DFT results

Crystal  Symmetry  System  Theory  Remark  Result  experiment
BaCoO₂  Cmme  +1.5% (010) biaxial strain  HSE06 hybrid DFT  -  maximum spin magnetic moment on a single atom 2.615 μ_B  -
AmO₂  I4₁/amd  -  DFT (PBEsol)  -  maximum spin magnetic moment on a single atom 5.254 μ_B  -
PrSCl  P4/nmm  -  r2SCAN meta-GGA  -  maximum spin magnetic moment on a single atom 1.870 μ_B  -
CsCrTeO6  P312  at 5 GPa  DFT (PBEsol)  -  maximum spin magnetic moment on a single atom 0.978 μ_B  -
IrTl₂BiO₈  Cmmm  -  DFT-LDA  doubtful: the smearing may have much effect on the result  maximum spin magnetic moment on a single atom 0.002 μ_B  -
Ca₂CoCuO₄  Cmmm  -  r2SCAN meta-GGA  doubtful  maximum spin magnetic moment on a single atom 2.415 μ_B; DOS near E_F (about ±0.4 eV) 0.587 states/eV per atom; spin polarisation of the electronic states near the Fermi level -59.42 %  -
Cr₅NiTe₈  P2/m  -0.5% (001) biaxial strain  HSE06 hybrid DFT  doubtful  maximum spin magnetic moment on a single atom 3.490 μ_B  -
CrGa  Fd3̄m  -  WC  -  maximum spin magnetic moment on a single atom 1.746 μ_B  -
PuO  R-3m  +1.6% uniaxial strain along [1-100]  DFT (PBEsol)  -  maximum spin magnetic moment on a single atom 4.226 μ_B; strain energy E_s 2.560 meV atom⁻¹; uniaxial stress (tension positive) 3.220 GPa  -
TiVO₃  R3c  -  PBEsol+U  -  maximum spin magnetic moment on a single atom 2.382 μ_B  -
TiNiPb  F4̄3m  same cell size and shape as TiPtPb  DFT-LDA  -  maximum spin magnetic moment on a single atom 0.000 μ_B; ν_VRH 0.241; polycrystalline longitudinal elastic wave velocity v_l 3.652 km/s; transverse sound velocity v_t of the polycrystalline aggregate 2.133 km/s; elastic-constant Debye temperature T_D 259.0 K  -
AmOBr  -  atomically thin sheet, +0.75% in-plane biaxial strain  TM  -  maximum spin magnetic moment on a single atom 5.980 μ_B  -
VGaO3  R3c  on the lattice of AlGaO3  v2-sregTM  -  maximum spin magnetic moment on a single atom 1.811 μ_B  -
Mn₂InTaO₆  R3  -  PBEsol+SOC  -  maximum spin magnetic moment on a single atom 4.357 μ_B; largest absolute orbital contribution to an atom's magnetic moment 0.007 μ_B  -
KMnCl₃  Pm3̄m  -2% (111) biaxial strain  PBEsol+U  -  maximum spin magnetic moment on a single atom 4.539 μ_B; strain energy E_s 3.617 meV atom⁻¹; mean in-plane stress σ_∥ (positive = tensile) -1.176 GPa  unstrained KMnCl3 (orthorhombic, Pnma): ordered moment = 3.78 μB (for Mn, 1.4 K)
SrMnF₆  P312  same cell size and shape as CaMnF₆  WC  -  maximum spin magnetic moment on a single atom 2.664 μ_B  -